Simulation summary

1. ordered Sb2Se1.5S1.5 in Pmc2_1, No. 26, Al at an interstitial site: a hydrogen-like model (on r²SCAN+rVV10's band mass) (remark: a hydrogen-like estimate) donor ionisation energy (E_C − E_D) 0.00 eV
2. Ba3SiS5 in Pnma, No. 62, Na dopant on a Ba site: r²SCAN+rVV10, against HSE06's band edges donor ionisation energy (E_C − E_D) 2.99 eV, acceptor ionization energy 0.83 eV, deepest defect energy level (above the VBM or below the CBM, whichever is closer) 0.83 eV